DFT results

pyrochlore Lu2Ru2O7 by PBEsol (remark: doubtful) => ΔEf -2.23 eV per atom